DFT results

When Ge-doped GaP (F-43m, 7.7×10²⁰ cm⁻³, 3.12% of P sites substituted) (periodic array of neutral dopants, at the undoped r2SCAN lattice, site symmetry -43m) is calculated with DFT-r2SCAN (remark: not checked against measurements), the mean NN distance d$_{NN}$ of Ge is 2.390 angstrom, the off-site displacement of the germanium atom is 0.00 angstrom and the mean nearest-neighbour distance at the substitution site in the pristine host is 2.361 angstrom.